Calculated properties

Within r²SCAN, an O atom (bonded to 3 In and 1 Ga; to 3 In without the defect; 3.11 Å from the defect) at interstitial H (charge -1; as a hydroxyl; nearest metals Zn at 2.5 Å, In at 2.5 Å, Zn at 2.5 Å, Zn at 2.6 Å and In at 2.7 Å) in a-InGaZnO (In:Ga:Zn = 2:1:3) (remark: such values missed their lab check; a learned potential made the glass; it may ionize in a larger cell; metals trap two of the electrons, and in HSE06 such forms are almost never as stable as charge +1) is found to have a quadrupole coupling C_Q of ¹⁷O of -2.18 MHz and a field-gradient asymmetry η of 0.47.
The etch step CF4(g) → CF3 (on 1 O) + F (on 1 Sn) (CF4 breaking its C-F bond) on bare SnO2 rutile (110) (1.29 nm² supercell) was studied in r²SCAN+rVV10 (remark: sensitive to the slab's thickness), where its change in the cell's outward dipole (with the products adsorbed, from the surface before the step) equals -0.19 e Å.
The band of the umbrella of CH3 bonded to two Si (mixed with the rock of CH3 bonded to two Si; one mode per cell) at the reacting site after the step SiMe3(NMe2) → SiMe3* + NMe2* on bare (0001) surface of β-Si3N4 (1.5 nm² supercell) was studied in rev-vdW-DF2 (remark: such values missed their lab check in r2SCAN+rVV10; the product may have lower forms), where its harmonic wavenumber equals 956 cm-1.
An In atom (neighbours O at 2.02, 2.06, 2.06, 2.15 and 2.47 Å; nearest metal In at 3.31 Å; 3.27 Å from the defect) at interstitial H (charge +1; as a hydroxyl; nearest metals In at 2.6 Å, In at 2.7 Å, In at 3.1 Å, In at 3.3 Å and In at 3.4 Å) in amorphous In2O3 (a-In2O3) was studied in LAK ΔSCF on r²SCAN geometries (remark: not checked against measurements; a learned potential made the glass; includes a lasting rearrangement of the glass; without the cell's charged background, about 0.2 eV higher per unit of positive charge), where its core-level In 3d binding-energy shift (relative to its element's mean in the defect-free film) equals -0.01 eV.
WOF adsorbed on (112)-oriented, Si-terminated tetragonal WSi2 after prior adsorption of 9.6 F atoms/nm² (1.24 nm² surface supercell) was studied in rev-vdW-DF2 (remark: this method missed its lab check on clean surfaces; the surface itself rearranges; the layer rearranges into a higher form than its reference, and a lower one may exist; may include a further rebuilding of the surface), where its adsorption energy (negative if bound) equals -5.46 eV and its change in adsorption energy from the clean surface (positive if weaker) equals 0.47 eV.
An O atom (bonded to 2 Ga and 1 Zn; 2.98 Å from the defect) (the lower in coupling of 2 such) at an O vacancy holding one H (charge +1; as H on metal; the missing O was bonded to 2 Ga and 1 Zn; nearest metals Ga at 1.9 Å, Ga at 1.9 Å, Zn at 2.3 Å, Zn at 3.6 Å and Zn at 3.7 Å) in a-InGaZnO (In:Ga:Zn = 1:4:1) was studied in HSE06 on r²SCAN geometries (remark: such values missed their lab check; a learned potential made the glass), where its quadrupole coupling C_Q of ¹⁷O equals 4.97 MHz.
Within ωB97X-D3(BJ), the post-reaction complex for the gas-phase ligand metathesis AlHCl2 + SiH4 → AlH2Cl + SiH3Cl (2S+1 = 1) is found to have an entropy at 298 K and 1 bar relative to the separated reactants of -124.5 J/(mol K) and a total Hirshfeld charge on the first reactant's atoms of -0.04 e.
Beryllium impurity atoms dissolved in WC (tungsten monocarbide) (P-6m2) (rich limits from the elemental reference phases or the onset of spontaneous vacancy formation, neglecting secondary compound phases) was studied in RPBE on r²SCAN geometries (remark: the same calculation in r2SCAN missed its lab check), where its equilibrium activation energy of diffusion by C vacancies, from its most stable site (W-rich) equals 6.92 eV and its equilibrium activation energy of diffusion by C vacancies, from its most stable site (C-rich) equals 7.73 eV.